compound	symmetry	system	theory	remark	result
B4MgV	P6/mmm, hexagonal	-	DFT-r2SCAN	-	volume 8.7 Å³/atom
Al5Fe	I4/mcm, tetragonal	-	r2SCAN+DMFT at 600 K with a fixed double counting	-	relative resistivity variation (assumed scattering rate 1/τ → 0.1/τ) 81 %
AgScSe2	P-3m1, trigonal	-	r2SCANh, of the electrons alone, at long wavelengths	-	birefringence Δn 0.056; refraction index 3.008
CaLaMgO6Ta	Pc, monoclinic	-	DFT-r2SCAN	-	compression modulus 154 GPa
NaTe2Tl3	C2/m, monoclinic	-	strained cells' stresses (r2SCAN+rVV10)	-	longitudinal elastic stiffness given to AMSET 18 GPa
Ca2O8Sn3	C2/m, monoclinic	-	r2SCAN+rVV10	-	compression modulus 125 GPa
η-carbide-type Co3NW3	-	-	r2SCAN+DMFT at 600 K with a fixed double counting	with mostly assumed scattering	paramagnetic PF (DMFT, 600 K) 0.0 μW/(cm K²); paramagnetic DMFT electronic thermal conductivity at 600 K 20.7 W/(m K)
beta-indium monoselenide	-	-	optB86b-vdW	-	net spin moment 0.00 μ_B/atom
Al3Cu7Th2	P2/m, monoclinic	(101) face	DFT-r2SCAN	-	specific surface energy 1.65 J/m^2
In2Ir2Sr	I4/mmm, tetragonal	(100) face	r2SCAN+rVV10	-	workfunction 4.10 eV
Cu2Se3Te	Cc, monoclinic	-	DFT-r2SCAN	-	lattice thermal conductivity along the a axis at 300 K from the Boltzmann transport equation with r2SCAN 1.09 W/(m K); κph(300 K) parallel to b from the Peierls–Boltzmann equation at the r²SCAN level 0.83 W/(m K); c-axis lattice thermal conductivity at 300 K from the Boltzmann transport equation with r2SCAN 0.92 W/(m K); mean free path above which phonons carry half of the heat at 300 K (Boltzmann transport, r²SCAN) 27.5 nm; average lattice thermal conductivity κL at 300 K without isotope scattering (Boltzmann transport equation, r2SCAN) 0.92 W/(m K); four-phonon scattering fraction for heat-carrying modes at 300 K from the Boltzmann transport equation with r2SCAN 14.5 %
N4Sc3Ti2	P-3m1, trigonal	-	DFT-r2SCAN	-	minimum plasma energy over polarizations 1.92 eV; Ep,mid/Ep,max of the three principal plasma energies 1; solar absorptivity of a planar surface 46 %; T_vis (daylight, 10 nm thick film) 46 %; −Re(ε)/Im(ε) at a wavelength of 633 nm 0.54; reflectance at 633 nm 61 %
Ti3N2	R-3c	(11-26) surface	DFT-r2SCAN	-	workfunction 3.20 eV
Al2IrSi2	C2/m, monoclinic	-	DFT-r2SCAN	-	lowest mode Grüneisen parameter among Γ-point phonons above 50 cm⁻¹ -0.60; mode Grüneisen parameter of the highest-frequency zone-center phonon 1.73; pressure coefficient dν/dP of the highest optical mode at Γ 5.23 cm⁻¹ per GPa; highest Γ-point phonon frequency without LO–TO splitting 440 cm^-1; pressure derivative of the highest Raman-active phonon frequency 5.23 cm⁻¹ per GPa; bulk modulus B under hydrostatic conditions 146 GPa
Au3BaBi3	P63/m, hexagonal	-	r2SCAN+rVV10	-	net spin moment 0.00 μ_B/atom
Ga4GeSb2Te	I-42m, tetragonal	donors: 5, acceptors: 5, bias: 0.3	HSE06 with spin-orbit coupling	-	calculated difference between the lowest direct and fundamental band gaps (E_dir − Eg) 0.00 eV; n-region electron density-of-states mass mde 0.23 mₑ